DFT results

Q: What does r2SCAN meta-GGA give for LaO4Sc2 in Cmcm?
A: The Vzz(La) is 10.5 ×10²¹ V/m², the quadrupole asymmetry parameter for lanthanum is 0.33, the magnitude of the La quadrupole coupling constant is 52.2 MHz, the maximum lanthanum nuclear quadrupole resonance (NQR) frequency is 11.1 MHz, the Vzz(Sc) is -2.50 ×10²¹ V/m² and the quadrupole asymmetry parameter for scandium is 0.53.

Task: estimate the r2SCAN+rVV10 result for CdCl8Ga2 in C2/m.
Answer: Vzz(Cd) -3.23 ×10²¹ V/m², quadrupole asymmetry parameter for cadmium 0.13, Vzz(Ga) -4.98 ×10²¹ V/m², quadrupole asymmetry parameter for gallium 0.42, magnitude of the Ga quadrupole coupling constant 20.6 MHz and maximum gallium nuclear quadrupole resonance (NQR) frequency 10.6 MHz

Task: estimate the r2SCAN+rVV10 result for Cl6CsLaTl2 in R3.
Answer: Vzz(Cs) 7.46 ×10²¹ V/m², quadrupole asymmetry parameter for cesium 0.00, magnitude of the Cs quadrupole coupling constant 0.618 MHz, maximum cesium nuclear quadrupole resonance (NQR) frequency 0.133 MHz, Vzz(La) 1.34 ×10²¹ V/m² and quadrupole asymmetry parameter for lanthanum 0.00

Q: What does r2SCAN+U give for NiSc2B4O10 in P21/c?
A: The Vzz(Ni) is -6.92 ×10²¹ V/m², the quadrupole asymmetry parameter for nickel is 0.80, the magnitude of the Ni quadrupole coupling constant is 27.1 MHz, the maximum nickel nuclear quadrupole resonance (NQR) frequency is 14.9 MHz, the Vzz(Sc) is 3.47 ×10²¹ V/m² and the quadrupole asymmetry parameter for scandium is 0.54.

Task: estimate the r2SCAN+rVV10 result for AuEuGdTe3 in P2_1/m.
Answer: Vzz(Eu) -5.69 ×10²¹ V/m², quadrupole asymmetry parameter for europium 0.76, magnitude of the Eu quadrupole coupling constant 124 MHz, maximum europium nuclear quadrupole resonance (NQR) frequency 34.2 MHz, Vzz(Gd) 2.94 ×10²¹ V/m² and quadrupole asymmetry parameter for gadolinium 0.99

Task: estimate the r2SCAN meta-GGA result for B36CCa3Si9 in R3m.
Answer: Vzz(Ca) 2.04 ×10²¹ V/m², quadrupole asymmetry parameter for calcium 0.56, magnitude of the Ca quadrupole coupling constant 2.01 MHz, maximum calcium nuclear quadrupole resonance (NQR) frequency 0.417 MHz, Vzz(C) -0.88 ×10²¹ V/m² and quadrupole asymmetry parameter for carbon 0.00

Task: estimate the r2SCAN+rVV10 result for K3TlTh2Se6 in C2/m.
Answer: Vzz(Tl) 10.2 ×10²¹ V/m², quadrupole asymmetry parameter for thallium 0.39, Vzz(Th) 13.6 ×10²¹ V/m², quadrupole asymmetry parameter for thorium 0.58, magnitude of the Th quadrupole coupling constant 1020 MHz and maximum thorium nuclear quadrupole resonance (NQR) frequency 289 MHz

Q: What does r2SCAN meta-GGA give for SrRh6Sb3As in P-6m2?
A: The Vzz(Sr) is -1.73 ×10²¹ V/m², the quadrupole asymmetry parameter for strontium is 0.00, the magnitude of the Sr quadrupole coupling constant is 12.7 MHz, the maximum strontium nuclear quadrupole resonance (NQR) frequency is 2.12 MHz, the Vzz(Sb) is 11.1 ×10²¹ V/m² and the quadrupole asymmetry parameter for antimony is 0.83.

Task: estimate the r2SCAN+U result for CoGaMgO4 in P4_122.
Answer: Vzz(Mg) -0.24 ×10²¹ V/m², quadrupole asymmetry parameter for magnesium 0.93, magnitude of the Mg quadrupole coupling constant 1.14 MHz, maximum magnesium nuclear quadrupole resonance (NQR) frequency 0.305 MHz, Vzz(Co) -0.69 ×10²¹ V/m² and quadrupole asymmetry parameter for cobalt 0.72

Task: estimate the r2SCAN meta-GGA result for Sr12Ag6In in Im-3.
Answer: Vzz(In) 0.00 ×10²¹ V/m²

Task: estimate the r2SCAN+rVV10 result for Cl4Cs2GeI2 in I4/mmm.
Answer: Vzz(Cs) 3.13 ×10²¹ V/m², quadrupole asymmetry parameter for cesium 0.00, magnitude of the Cs quadrupole coupling constant 0.259 MHz, maximum cesium nuclear quadrupole resonance (NQR) frequency 0.056 MHz, Vzz(Ge) -1.75 ×10²¹ V/m² and quadrupole asymmetry parameter for germanium 0.00

Task: estimate the r2SCAN meta-GGA result for IrRh14Zn in Amm2.
Answer: Vzz(Zn) -0.58 ×10²¹ V/m², quadrupole asymmetry parameter for zinc 0.91, magnitude of the Zn quadrupole coupling constant 1.71 MHz and maximum zinc nuclear quadrupole resonance (NQR) frequency 0.460 MHz

Task: estimate the r2SCAN+rVV10 result for CaCuSe2TeY in Cmcm.
Answer: Vzz(Cu) 1.80 ×10²¹ V/m², quadrupole asymmetry parameter for copper 0.27, magnitude of the Cu quadrupole coupling constant 9.56 MHz, maximum copper nuclear quadrupole resonance (NQR) frequency 4.83 MHz, Vzz(Te) -9.75 ×10²¹ V/m² and quadrupole asymmetry parameter for tellurium 0.51

Task: estimate the r2SCAN meta-GGA result for F6SnZn in P-31c.
Answer: Vzz(Zn) -1.28 ×10²¹ V/m², quadrupole asymmetry parameter for zinc 0.00, magnitude of the Zn quadrupole coupling constant 3.76 MHz, maximum zinc nuclear quadrupole resonance (NQR) frequency 1.13 MHz, Vzz(Sn) -1.54 ×10²¹ V/m² and quadrupole asymmetry parameter for tin 0.00

Q: What does r2SCAN meta-GGA give for Al8Fe4Sr in I4/mmm?
A: The Vzz(Sr) is 5.56 ×10²¹ V/m², the quadrupole asymmetry parameter for strontium is 0.00, the magnitude of the Sr quadrupole coupling constant is 41.0 MHz, the maximum strontium nuclear quadrupole resonance (NQR) frequency is 6.83 MHz, the Vzz(Fe) is -3.79 ×10²¹ V/m² and the quadrupole asymmetry parameter for iron is 0.47.

Task: estimate the r2SCAN+rVV10 result for AcI6In2Tl in R3.
Answer: Vzz(Tl) 5.75 ×10²¹ V/m², quadrupole asymmetry parameter for thallium 0.00, Vzz(Ac) 1.33 ×10²¹ V/m² and quadrupole asymmetry parameter for actinium 0.00

Task: estimate the r2SCAN meta-GGA result for antiferroelectric CNNa.
Answer: Vzz(N) -8.71 ×10²¹ V/m², quadrupole asymmetry parameter for nitrogen 0.09, magnitude of the N quadrupole coupling constant 4.30 MHz and maximum nitrogen nuclear quadrupole resonance (NQR) frequency 3.32 MHz

Q: What does r2SCAN+rVV10 give for Pt2GeBi3 in Pm?
A: The Vzz(Ge) is 8.75 ×10²¹ V/m², the quadrupole asymmetry parameter for germanium is 0.61, the magnitude of the Ge quadrupole coupling constant is 41.5 MHz and the maximum germanium nuclear quadrupole resonance (NQR) frequency is 6.70 MHz.

Task: estimate the r2SCAN+rVV10 result for C12H16N2 in P2_1/c.
Answer: Vzz(N) -8.32 ×10²¹ V/m², quadrupole asymmetry parameter for nitrogen 0.08, magnitude of the N quadrupole coupling constant 4.11 MHz and maximum nitrogen nuclear quadrupole resonance (NQR) frequency 3.17 MHz

Task: estimate the r2SCAN+rVV10 result for C11H11ClN2O6S in P-1.
Answer: Vzz(S) 7.41 ×10²¹ V/m², quadrupole asymmetry parameter for sulfur 0.20, magnitude of the S quadrupole coupling constant 12.4 MHz, maximum sulfur nuclear quadrupole resonance (NQR) frequency 6.26 MHz, Vzz(Cl) 0.94 ×10²¹ V/m² and quadrupole asymmetry parameter for chlorine 0.08

Task: estimate the r2SCAN meta-GGA result for AgAl3Ba2Ge4 in P-4m2.
Answer: Vzz(Ba) -3.02 ×10²¹ V/m², quadrupole asymmetry parameter for barium 0.67, magnitude of the Ba quadrupole coupling constant 17.3 MHz, maximum barium nuclear quadrupole resonance (NQR) frequency 9.25 MHz, Vzz(Ag) -2.00 ×10²¹ V/m² and quadrupole asymmetry parameter for silver 0.00

Q: What does r2SCAN+rVV10 give for Br5CaTlZn in C2/c?
A: The Vzz(Zn) is -1.33 ×10²¹ V/m², the quadrupole asymmetry parameter for zinc is 0.31, the magnitude of the Zn quadrupole coupling constant is 3.92 MHz and the maximum zinc nuclear quadrupole resonance (NQR) frequency is 1.16 MHz.

Q: What does r2SCAN meta-GGA give for Pd3BiAs in Immm?
A: The Vzz(Bi) is 23.0 ×10²¹ V/m², the quadrupole asymmetry parameter for bismuth is 0.21, the magnitude of the Bi quadrupole coupling constant is 235 MHz, the maximum bismuth nuclear quadrupole resonance (NQR) frequency is 39.0 MHz, the Vzz(As) is 0.99 ×10²¹ V/m² and the quadrupole asymmetry parameter for arsenic is 0.53.

Q: What does r2SCAN+rVV10 give for Ag3Sc3HfTe8 in R-3m?
A: The Vzz(Hf) is -4.41 ×10²¹ V/m², the quadrupole asymmetry parameter for hafnium is 0.00, the magnitude of the Hf quadrupole coupling constant is 359 MHz and the maximum hafnium nuclear quadrupole resonance (NQR) frequency is 77.0 MHz.